Crystal	Symmetry	Case	Functional	Result
Mo6GaAs	Pm-3	+1% biaxial strain in the (001) plane	GGA-PBE	volumetric mass density 9.673 g/cm^3; mean nearest-neighbour distance 2.558 angstrom; minimum first-shell distance around Mo 2.463 angstrom; distance from molybdenum to the furthest atom in its first coordination sphere 3.060 angstrom; strain perpendicular to the (001) plane -0.671 %
MnFe2CoNi8	C2/m	-	GGA-PBE	computed band-gap energy 0.00 eV